DFT results

Q: What does PBEsol on r2SCAN geometries give for diffusion of interstitial iron in elemental tantalum [P42/mnm, tetragonal] (remark: not checked against measurements; activation energies built on it missed their lab check)?
A: The barrier to long-range 3D migration is 1.29 eV.